Simulation summary

amorphous-phase InGaZnO4, In atom (bonded to 6 O; 3.88 Å from the defect) at an O vacancy holding one H (charge +1; as H on metal; the missing O was bonded to 2 Ga and 1 Zn; nearest metals Ga at 1.8 Å, Zn at 1.8 Å, Ga at 2.9 Å, Zn at 3.8 Å and Ga at 3.9 Å)
functional: DFT (r2SCAN)
remark: not checked against measurements; a learned potential made the glass; without the cell's charged background, about 0.2 eV higher per unit of positive charge; with the core hole its sign may differ
initial-state In 1s binding energy relative to the average for indium in the defect-free film: -0.13 eV
initial-state In 1s core-level shift (CLS) from the same atom's binding energy in the pristine structure: 0.04 eV